{"compound": "amorphous oxide with a metal composition of In:Ga:Zn = 4:1:1", "system": "O atom (bonded to 2 In, 1 Ga and 1 Zn; 3.11 Å from the defect) at interstitial H (charge -1; as H on metal; nearest metals Zn at 1.6 Å, In at 2.4 Å, Ga at 2.9 Å, In at 3.0 Å and In at 3.0 Å)", "method": "HSE06 on r2SCAN geometries", "remark": "such values missed their lab check; a learned potential made the glass; usually not the lowest form at this charge", "¹⁷O QCC (C_Q) [MHz]": 2.71}